According to r2SCAN, Hf3ZrTi2N6 (P-1) (-1.6% biaxial strain in the (001) plane) has a d_max from N to its first coordination shell of 2.254 Å and an out-of-plane strain ε⊥ for the (001) orientation of 1.219 %.

According to PBEsol, GeSi5N8 (Pm) (-1.5% biaxial strain in the (001) plane) has a d_max from N to its first coordination shell of 1.825 Å and an out-of-plane strain ε⊥ for the (001) orientation of 1.121 %.

At the PBE level, Al2InN3 (Cmc21) (+1.5% biaxial strain in the (001) plane) shows a d_max from N to its first coordination shell of 1.929 Å and an out-of-plane strain ε⊥ for the (001) orientation of -0.905 %.

According to PBE, InGa3AlN5 (Cm) (+3% uniaxial strain along [100]) has a d_max from N to its first coordination shell of 2.200 Å and a strain averaged over the two transverse directions of -0.570 %.

According to PBE, Sn2GeSi3N8 (Pm) (-3% biaxial strain in the (010) plane) has a d_max from N to its first coordination shell of 2.066 Å and an out-of-plane strain ε⊥ for the (010) orientation of 1.139 %.

At the r2SCAN level, In3AlN4 (Pm) (-1.5% biaxial strain in the (100) plane) shows a d_max from N to its first coordination shell of 2.201 Å and an out-of-plane strain ε⊥ for the (100) orientation of 1.027 %.

According to PBEsol, InGaAlN3 (Cc) (+2.4% biaxial strain in the (100) plane) has a d_max from N to its first coordination shell of 2.189 Å and an out-of-plane strain ε⊥ for the (100) orientation of -1.535 %.

At the PBE level, TaNb2N3 (C2/m) (at 5 GPa) shows a d_max from N to its first coordination shell of 2.278 Å and a relative change in volume ΔV/V0 of -1.552 %.